| compound | symmetry | system | theory | result |
|---|---|---|---|---|
| Ba2Cu2BiS5 | C2/m | - | r2SCAN | heat of formation -1.22 eV per atom |
| CoFe | P-6m2 | substitutional Ni impurity at the Fe site, sublattice concentration 1/18 | r2SCAN | lattice parameter a 2.470 Å; c 4.281 Å; mean dopant-site bond length (CN = 12) 2.502 Å; lattice volume change on a per-atom basis -0.514 % |